Computed values

Task: estimate the spin-polarized r2SCAN+rVV10 on geometries relaxed without spin result for a shorted capacitor of polar (Pca21) Hf0.5Zr0.5O2 (001) on Ti-ended TiN(111) and under Au(111) (8 cation planes thick, ordered alloy, rock-salt TiN and fcc Au strained to fit the film, abrupt single-domain model, polarization counted from cubic fluorite) (remark: not checked against measurements; an electrode reconstructed).
Answer: E_up − E_down per unit area -1.87 J m⁻²